TiN(111) bearing a full monolayer of O on the next N sites, one third of them capped with H, vs. amorphous SiO₂ at 4.1 OH/nm², initial uptake of isopropoxodimethylaluminium with no inhibitor, at 10 Pa precursor; transition-state theory on rev-vdW-DF2//r2SCAN+rVV10 (no better than guessing on published processes) (remark: this method missed its lab check on sticking probabilities; first steps on ideal surfaces, not a film's selectivity; one patch of a glass that a learned potential made; the reference surface relaxed to a lower form; the slab has a lower form; this approach missed its lab check on selectivity; uptake on SiO2 may be too high); log10 of the uptake rate ratio, surface-oxidized TiN versus SiO₂, 150 °C: 0.0; log10 of the uptake rate ratio, surface-oxidized TiN versus SiO₂, 250 °C: 0.0; log10 of the uptake rate ratio, surface-oxidized TiN versus SiO₂, 350 °C: 0.0